Calculated properties

| formula | case | method | remark | result |
|---|---|---|---|---|
| InGaZnO4 in a low-density amorphous state at 5.24 g/cm³ | O atom (neighbours Ga at 1.75 Å (which has 3 O), Ga at 1.90 Å (4 O), Zn at 1.96 Å (4 O); 2.95 Å from the defect) at an O vacancy (charge +2; the missing O was bonded to 2 In and 1 Ga; nearest metals In at 2.4 Å, Ga at 2.5 Å, In at 2.6 Å, Ga at 3.2 Å and In at 3.4 Å) | r2SCAN with a full core hole | such values missed their lab check; a learned potential made the glass | shift in the O K-edge absorption threshold with respect to the same atom without the defect -1.53 eV; ΔE_centroid (O K-edge XAS, relative to the same atom without the defect) 0.00 eV |
| amorphous GaZnO_x (Ga/Zn = 1/1) | O atom (of a hydroxyl; neighbours Ga at 1.85 Å (which has 4 O), Zn at 1.97 Å (4 O); H at 0.984 Å; 0.98 Å from the defect) at interstitial H (charge +1; as a hydroxyl; nearest metals Ga at 2.4 Å, Zn at 2.5 Å, Ga at 2.6 Å, Zn at 3.1 Å and Zn at 3.1 Å) | LAK with a full core hole on r2SCAN geometries | such values missed their lab check; a learned potential made the glass; includes a lasting rearrangement of the glass | shift in the O K-edge absorption threshold with respect to the same atom without the defect 1.21 eV; ΔE_centroid (O K-edge XAS, relative to the same atom without the defect) 0.97 eV |
| non-crystalline In–Ga–Zn oxide with [In]:[Ga]:[Zn] = 1:4:1 | O atom (neighbours Ga at 1.86 Å (which has 5 O), Ga at 2.05 Å (5 O), In at 2.13 Å (5 O); 1.92 Å from the defect) at an O vacancy (charge +2; the missing O was bonded to 3 Ga; nearest metals Ga at 1.8 Å, Ga at 2.1 Å, Ga at 2.3 Å, In at 2.8 Å and Ga at 3.3 Å) | r2SCAN with half a core hole | such values missed their lab check; a learned potential made the glass; includes a lasting rearrangement of the glass | shift in the O K-edge absorption threshold with respect to the same atom without the defect 0.30 eV; ΔE_centroid (O K-edge XAS, relative to the same atom without the defect) 0.25 eV |
| amorphous In-Ga-Zn oxide (In:Ga:Zn = 3:2:1) | O atom (neighbours Ga at 1.88 Å (which has 4 O), Zn at 2.07 Å (4 O), In at 2.10 Å (4 O), Zn at 2.49 Å (5 O); 2.48 Å from the defect) at an O vacancy (charge +2; the missing O was bonded to 1 In, 1 Ga and 2 Zn; nearest metals In at 2.2 Å, Zn at 2.3 Å, Ga at 2.5 Å, Zn at 2.6 Å and In at 3.6 Å) | LAK with a full core hole on r2SCAN geometries | such values missed their lab check; a learned potential made the glass; includes a lasting rearrangement of the glass | shift in the O K-edge absorption threshold with respect to the same atom without the defect -0.04 eV; ΔE_centroid (O K-edge XAS, relative to the same atom without the defect) -0.40 eV |
| amorphous GaZnO_x (Ga/Zn = 1/2) | hydroxyl's O at interstitial H (charge +1) | LAK with a full core hole on r2SCAN geometries | such values missed their lab check; a learned potential made the glass; most sites include a lasting rearrangement of the glass | O K-edge XANES onset shift vs. the same atom without the defect (max of 27 sites) 2.67 eV; standard deviation (1σ) of the O K-edge absorption onset shift over 27 sites 0.35 eV; O K-edge XANES onset energy shift with respect to the same atom in the defect-free host, averaged over the 7 sites where the absorber is bonded to 1 Ga and 1 Zn 1.73 eV; O K-edge XANES onset energy shift with respect to the same atom in the defect-free host, averaged over the 6 sites where the absorber is bonded to 1 Ga and 2 Zn 1.75 eV; mean O K-edge threshold shift with respect to the defect-free structure at the same site, 3 sites bonded to 2 Zn 1.72 eV; mean O K-edge threshold shift with respect to the defect-free structure at the same site, 9 sites bonded to 3 Zn 1.97 eV |
| amorphous In2O3 | O atom (neighbours In at 2.15 Å (which has 5 O), In at 2.16 Å (6 O), In at 2.25 Å (4 O), In at 2.34 Å (5 O); 2.33 Å from the defect) at an O vacancy (charge 0; the missing O was bonded to 4 In; nearest metals In at 1.7 Å, In at 2.2 Å, In at 2.3 Å, In at 2.6 Å and In at 3.8 Å) | LAK with a full core hole on r2SCAN geometries | such values missed their lab check; a learned potential made the glass; it may ionize in a larger cell; includes a lasting rearrangement of the glass | shift in the O K-edge absorption threshold with respect to the same atom without the defect -0.51 eV; ΔE_centroid (O K-edge XAS, relative to the same atom without the defect) -0.41 eV |
| non-crystalline In–Ga–Zn oxide with [In]:[Ga]:[Zn] = 1:2:1 | O atom (neighbours Ga at 1.82 Å (which has 4 O), Ga at 1.87 Å (4 O), In at 2.27 Å (6 O); 2.66 Å from the defect) at an O vacancy (charge +2; the missing O was bonded to 2 Ga and 1 Zn; nearest metals Ga at 2.5 Å, Zn at 2.7 Å, Ga at 2.7 Å, Ga at 2.9 Å and Ga at 3.1 Å) | LAK with a full core hole on r2SCAN geometries | such values missed their lab check; a learned potential made the glass | shift in the O K-edge absorption threshold with respect to the same atom without the defect -0.36 eV; ΔE_centroid (O K-edge XAS, relative to the same atom without the defect) -0.25 eV |
| amorphous In-Ga-Zn oxide (In:Ga:Zn = 2:1:1) | O atom (of a hydroxyl; neighbours Zn at 2.08 Å (which has 4 O), In at 2.17 Å (6 O), Zn at 2.21 Å (6 O); H at 0.972 Å; 0.97 Å from the defect) at interstitial H (charge +1; as a hydroxyl; nearest metals Zn at 2.5 Å, In at 2.6 Å, Zn at 2.7 Å, Ga at 2.9 Å and Zn at 2.9 Å) | LAK with a full core hole on r2SCAN geometries | such values missed their lab check; a learned potential made the glass; includes a lasting rearrangement of the glass | shift in the O K-edge absorption threshold with respect to the same atom without the defect 1.50 eV; ΔE_centroid (O K-edge XAS, relative to the same atom without the defect) 0.84 eV |
| amorphous InZnO_x (In/Zn = 2/1) | O atom (neighbours In at 2.07 Å (which has 5 O), In at 2.13 Å (5 O), In at 2.17 Å (5 O), In at 2.42 Å (6 O); 3.99 Å from the defect) at an O vacancy (charge +2; the missing O was bonded to 2 In and 1 Zn; nearest metals Zn at 1.5 Å, In at 2.1 Å, Zn at 2.7 Å, In at 2.9 Å and Zn at 3.1 Å) | r2SCAN with a full core hole | such values missed their lab check; a learned potential made the glass | shift in the O K-edge absorption threshold with respect to the same atom without the defect -0.45 eV; ΔE_centroid (O K-edge XAS, relative to the same atom without the defect) -0.24 eV |